Formula; Space group; Method; Volume-specific absorption cross-section σ_abs/V of a small sphere in H₂O (400–700 nm) [μm²/μm³]; Volume-specific absorption cross-section σ_abs/V of a small sphere in H₂O (700–1350 nm) [μm²/μm³]
BaCa2Ag6; P6/mmm; r2SCAN; 34; 7.2